Computed values

HfN₃TiZr [Imm2] ((001)-plane biaxial strain: -3%, cell clamped out of plane) was studied in PBE, where its mean NN distance equals 2.167 angstrom, its shortest Zr nearest-neighbour distance equals 2.173 angstrom and its longest Zr bond length in the first coordination shell equals 2.282 angstrom.